Simulation summary

* Ca4SeO3 (Pm-3m): DFT (PBEsol) (remark: doubtful: the cell and its end members may not have kept one structure) E_mix (ref. CaSe and CaO, both Fm-3m) 382.9 meV/atom